DFT results

## Al<sub>2</sub>CoCuPt<sub>2</sub>Ti<sub>2</sub> in P-4m2
r2SCAN meta-GGA results
mean Ti Bader volume: 9.3 Å³
mean Co Bader volume: 14.7 Å³
mean Pt Bader volume: 26.1 Å³
mean Cu Bader volume: 14.4 Å³
mean Al Bader volume: 6.6 Å³